First-principles data

Task: estimate the r2SCAN+rVV10 result for a neutral Se atom on As's site in GaAs(001)-β2(2×4), clean (2.55 nm² simulation cell) (remark: the reference has a trapped carrier, so it depends on that one's depth).
Answer: avg. Se-host bond length (top atomic layer) 2.52 Å, ⟨d(Se–host)⟩, layer 5 2.53 Å and mean length of the Se atom's bonds to the host (in the seventh atomic layer) 2.55 Å